DFT results

| compound | symmetry | method | result |
|---|---|---|---|
| Hf6CuP2 (hafnium copper phosphide) | P-62m | r²SCAN | Drude plasma frequency 3.33 eV; RMS Fermi velocity 3.46 ×10⁵ m/s; ρλ 15.9 ×10⁻¹⁶ Ω m²; ħω_p,min 2.36 eV; largest principal plasma frequency 4.70 eV; product of bulk resistivity and mean free path (ρ_0λ) along the optimal axis 8.02 ×10⁻¹⁶ Ω m² |
| Mn-Fe-Al compound MnFeAl2 | P4/mmm | r²SCAN | zz component of the Al electric-field-gradient tensor in its principal axis system -0.88 ×10²¹ V/m²; asymmetry parameter of the electric field gradient at Al 0.14; absolute value of eQV_zz/h at the aluminum nucleus 3.11 MHz; highest NQR transition frequency for Al 0.929 MHz |
| Sr-Mg-Al compound Sr3MgAl | Cmcm | r²SCAN | average atomic basin volume of strontium from Bader analysis 27.9 Å³; average atomic basin volume of magnesium from Bader analysis 47.8 Å³; average atomic basin volume of aluminum from Bader analysis 57.2 Å³ |
| Cs4LiPu3O12 | I4/m | r2SCAN+U | average atomic basin volume of cesium from Bader analysis 29.2 Å³; average atomic basin volume of lithium from Bader analysis 4.8 Å³; average atomic basin volume of plutonium from Bader analysis 13.8 Å³; average atomic basin volume of oxygen from Bader analysis 14.9 Å³ |
| Fe2CrCl8 | Cm | r2SCAN+U+rVV10 | net magnetic moment μ 0.55 Bohr magnetons per atom |
| CdGaCl5 | C2/c | r2SCAN+rVV10 | electron effective mass for density of states calculations 0.42 mₑ; conduction band effective density of states N_c at 300 K 6.8e+18 per cm³; spacing of the two lowest CBs 1.50 eV; hole eff. mass 4.7 mₑ; m*_DOS,h 7.5 mₑ; effective density of states in the valence band at 300 K 5.2e+20 per cm³ |
| Gd-Ru compound Gd3Ru | Pnma | r²SCAN | density of states at the Fermi level 0.78 per eV per atom |
| Mg3HfPt4 | Pmma | r²SCAN | volume-normalized absorption cross section of a small nanosphere in water (400–700 nm) 18 μm²/μm³; volume-normalized absorption cross section of a small nanosphere in water (700–1350 nm) 4.2 μm²/μm³ |